(1 0 0) CaZnPtGe2 surface (space group I-4m2), 4.2 Å thick film | HSE06 (remark: doubtful: it includes the strain energy of another functional's geometry) | surface formation energy 0.83 J m⁻²
Pt4NiPd5Cu2 (space group I4/mmm) | MACE-MPA-0 (machine-learned potential) | compression modulus 188 GPa
(1 1 0) ZnInSn surface (space group F-43m), 13.9 Å thick film | HISS (remark: doubtful) | density of states within about 0.2 eV of the Fermi energy 0.395 states/eV per atom
Mg6Si2N (space group Fm-3m), Sn substituting for Mg, 1 in 48 | PBEsol | density of states within about 0.4 eV of the Fermi energy 0.315 states/eV per atom
NiCu3 (space group C2/m), neutral vacancy on the Cu sublattice (site 3 of 3), 32-atom cell, Cu-rich growth conditions | PBEsol (remark: doubtful: it relaxed to a cell whose proportions differ from the given one's by over 8%) | defect formation enthalpy ΔHf 1.54 eV
Ti4AgIn3 (space group Fmmm), Cd dopant on an In site (next to 4 Ag and 8 Ti), 1/12 substitution | r2SCAN+SOC | density of states within about 0.4 eV of the Fermi energy 0.963 states/eV per atom
(1 0 0) Sr4Sb2O surface (space group I4mm), 12.3 Å thick film | MS2 (remark: doubtful: it includes the strain energy of another functional's geometry) | surface formation energy 0.79 J m⁻²
CaRu4Sn6 (space group I-42m) | PBEsol (remark: without LO-TO splitting) | highest optical phonon frequency at Γ 266 cm⁻¹